* Mo1 W7 (11-20) (R-3m): r²SCAN surface energy γ 3.46 J/m2